Simulation summary

formula, symmetry, case, theory, remark, result
In2GaAl3Sb6, Pm, "neutral Ga-on-In antisite defect (Ga(In)) (site 1 of 2), supercell of 24 atoms", HSE06 hybrid DFT, -, calculated largest gap near E_F 0.968 eV; calculated gap between the highest occupied and lowest unoccupied levels 0.968 eV
SmCu2Sn2(100), P4/nmm, 4.4 Å thin film, r2SCAN meta-GGA, -, vacuum work function 4.2 eV
Hf2Ti4In3(100), C2/m, 20.7 Å thin film, MS-B86bl, doubtful: it includes the strain energy of another functional's geometry, surface energy 1.7 J/m2
L21 HfCu2Al, -, "neutral Cu-on-Al antisite defect (Cu(Al)), relative to the pure elements, supercell of 32 atoms", GAM, -, formation energy 0.6 eV
B2 ruthenium monoaluminide, -, "Pd on the Ru site (Pd(Ru)), sublattice concentration 1/16", DFT-LDA, -, DOS near E_F (about ±0.4 eV) 0.725 states/eV per atom
SnGeSeTe, R3m, -, PET-MAD-S 1.6 (machine-learned potential), doubtful: it relaxed to a cell whose proportions differ from the given one's by over 8%, compression modulus 27 GPa
Ca2Zn2As3, P-1, "In substituting for Zn (site 1 of 2), 1 in 8", GGA-PBEsol, -, calculated gap between the highest occupied and lowest unoccupied levels 0.000 eV
Ca3YAl8, P3m1, "neutral Al-on-Ca antisite defect (Al(Ca)) (next to 12 Al, 1 Ca and 3 Y), supercell of 36 atoms", HSE06 hybrid DFT, -, DOS near E_F (about ±0.4 eV) 0.446 states/eV per atom
Sr2Si, Pnma, "(110) surface, 4.3 Å film", GGA-PBEsol, -, nearest-neighbor distance averaged over all atoms 3.094 angstrom; slab thickness between the outermost nuclei 3.545 angstrom; shortest interatomic contact 3.026 angstrom
Cd2HgSe3, R3, -, r2SCAN meta-GGA, -, length of lattice vector a 7.536 angstrom; length of lattice vector c 21.30 angstrom
HgGa4Sb4Te, R3m, "Bi on the Sb site (Bi(Sb)) (site 3 of 4), sublattice concentration 1/16", GGA-PBEsol, -, substitution energy E_sub 0.4 eV
beta-dibarium titanate, -, "Fe on the Ti site (Fe(Ti)), sublattice concentration 1/4", r2SCAN meta-GGA, -, net spin magnetisation per cell 4 μ_B; maximum atom-resolved spin moment 2.930 μ_B